Computed values

Formula & Symmetry & System & Functional & Remark & Result \\
\hline
rhombohedral CsReF6 & R-3, #148 & oxygen-on-fluorine substitution (O_F), on 1 of 18 sublattice sites & GGA-PBEsol & - & total spin magnetic moment of the cell 5 μ_B; highest spin magnetic moment among all atomic sites 1.073 μ_B \\
SrSnF6 & P312 & neutral F vacancy, 24-atom cell & TPSS & - & total spin magnetic moment of the cell 1 μ_B; highest spin magnetic moment among all atomic sites 0.433 μ_B \\
β-Si3N4 & P63/m, #176 & niobium-on-silicon substitution (Nb_Si), 4.17% Nb doping & r²SCAN-L & - & total spin magnetic moment of the cell 1 μ_B \\
wurtzite MgSe & - & iridium-on-magnesium substitution (Ir_Mg), on 1 of 36 sublattice sites & vdW-DF-cx & - & total spin magnetic moment of the cell 2.996 μ_B; highest spin magnetic moment among all atomic sites 1.695 μ_B \\
monoclinic WO3 & P21/c, #14 & iridium-on-tungsten substitution (Ir_W) (site 2 of 2), on 1 of 8 sublattice sites & optB88-vdW & doubtful: the moment doesn't fit the electron count, so bands are partly filled on this k-mesh & total spin magnetic moment of the cell 2.333 μ_B; highest spin magnetic moment among all atomic sites 0.894 μ_B \\
orthorhombic Rb2CdPb & Cmcm, #63 & neutral rubidium monovacancy (V_Rb), simulation box of 32 atoms & r²SCAN & doubtful: the moment doesn't fit the electron count, so bands are partly filled on this k-mesh & total spin magnetic moment of the cell 0.750 μ_B; highest spin magnetic moment among all atomic sites 0.138 μ_B \\
orthorhombic CaGe2O5 & Pbam, #55 & gallium-on-germanium substitution (Ga_Ge) (5-fold site), on 1 of 8 sublattice sites & rev-vdW-DF2 & - & total spin magnetic moment of the cell 0.999 μ_B; highest spin magnetic moment among all atomic sites 0.187 μ_B \\
monoclinic AlVO4 & P2/c, #13 & neutral interstitial lithium (Li_i), simulation box of 24 atoms & B3LYP & - & total spin magnetic moment of the cell 1 μ_B; highest spin magnetic moment among all atomic sites 0.700 μ_B \\
tetragonal Cu2ZnSnS4 & I-42m, #121 & niobium-on-tin substitution (Nb_Sn), on 1 of 4 sublattice sites & r²SCAN & - & total spin magnetic moment of the cell 0.999 μ_B; highest spin magnetic moment among all atomic sites 0.663 μ_B \\
tetragonal LaNbO4 & - & aluminum-on-niobium substitution (Al_Nb), on 1 of 8 sublattice sites & N12 & - & total spin magnetic moment of the cell 2.002 μ_B; highest spin magnetic moment among all atomic sites 0.353 μ_B \\
Li2ZnGeS4 & Pc & Sb substituting for Ge, 1 in 4 & GGA-PBEsol & - & total spin magnetic moment of the cell 1 μ_B; highest spin magnetic moment among all atomic sites 0.148 μ_B \\
hexagonal CrSi2 & - & cadmium-on-silicon substitution (Cd_Si), 16.7% Cd doping & DFT-LDA & doubtful: the moment doesn't fit the electron count, so bands are partly filled on this k-mesh & total spin magnetic moment of the cell 0.778 μ_B; highest spin magnetic moment among all atomic sites 0.385 μ_B \\
monoclinic SnGe3Si2N8 & C2/m, #12 & neutral germanium monovacancy (V_Ge) (4-fold site), simulation box of 28 atoms & AM05 & doubtful: the moment doesn't fit the electron count, so bands are partly filled on this k-mesh & total spin magnetic moment of the cell 0.674 μ_B; highest spin magnetic moment among all atomic sites 0.138 μ_B \\
orthorhombic YAsS & Pnma, #62 & phosphorus-on-sulfur substitution (P_S), on 1 of 16 sublattice sites & r²SCAN+D3(BJ) & doubtful & total spin magnetic moment of the cell 1 μ_B \\
tetragonal AgCu2BiF8 & I422, #97 & iron-on-copper substitution (Fe_Cu), on 1 of 4 sublattice sites & r²SCAN & - & total spin magnetic moment of the cell 7 μ_B; highest spin magnetic moment among all atomic sites 3.693 μ_B \\
TlBi2Cl7 & P-1 & neutral Tl vacancy, 40-atom cell & GGA-PBEsol & - & total spin magnetic moment of the cell 1 μ_B; highest spin magnetic moment among all atomic sites 0.252 μ_B \\
monoclinic Hf2Sn2S5Se3 & Pm, #6 & neutral selenium monovacancy (V_Se) (site 3 of 3), simulation box of 24 atoms & GGA-PBEsol & doubtful: the moment doesn't fit the electron count, so bands are partly filled on this k-mesh & total spin magnetic moment of the cell 1.332 μ_B; highest spin magnetic moment among all atomic sites 0.444 μ_B \\
rhombohedral Li7TaO6 & R3, #146 & rhenium-on-tantalum substitution (Re_Ta), on 1 of 4 sublattice sites & DFT-LDA & - & total spin magnetic moment of the cell 2 μ_B; highest spin magnetic moment among all atomic sites 1.274 μ_B \\
brownmillerite-type Ca2Al2O5 & - & palladium-on-calcium substitution (Pd_Ca), on 1 of 8 sublattice sites & GGA-PBEsol & - & total spin magnetic moment of the cell 2 μ_B; highest spin magnetic moment among all atomic sites 1.192 μ_B \\
ferroelectric LiNbO3 & R3c, #161 & silicon-on-lithium substitution (Si_Li), 12.5% Si doping & GGA-PBEsol & doubtful: the moment doesn't fit the electron count, so bands are partly filled on this k-mesh & total spin magnetic moment of the cell 1.539 μ_B; highest spin magnetic moment among all atomic sites 0.133 μ_B \\
tetragonal CdHgC4N4S4 & I-4, #82 & phosphorus-on-sulfur substitution (P_S), 8.33% P doping & r²SCAN & - & total spin magnetic moment of the cell 1 μ_B; highest spin magnetic moment among all atomic sites 0.227 μ_B \\
tetragonal Ba3SiO5 & I4/mcm, #140 & iridium-on-silicon substitution (Ir_Si), on 1 of 4 sublattice sites & DFT-LDA & - & total spin magnetic moment of the cell 1.003 μ_B; highest spin magnetic moment among all atomic sites 0.505 μ_B \\
SnSi11 & P31m & neutral Si vacancy (site 2 of 5), 36-atom cell & HSEsol & doubtful & total spin magnetic moment of the cell 0.000 μ_B \\
Ag2HgGeS2Se2 & C2 & Ga substituting for Hg, 1 in 4 & r²SCAN+rVV10 & doubtful & total spin magnetic moment of the cell 0.235 μ_B; highest spin magnetic moment among all atomic sites 0.024 μ_B \\